Simulation summary

1. MgO [Fm-3m], Ga_Mg–Ga_Mg, charge -1, spin 1/2, about C2h symmetry, nucleus: Mg with 6 O at 2.07 to 2.12 Å, 4.23 Å from the atom with the most spin, mean of 2 alike: HSE06 (remark: this charge is never the stable one) quadrupole coupling eQVzz/h of ²⁵Mg -2.10 MHz, field-gradient asymmetry η 0.20, net spin on the atom (in its Voronoi cell) 0.004 electrons, net s spin on the atom (in its PAW sphere) 0.001 electrons, net p spin on the atom (in its PAW sphere) 0.001 electrons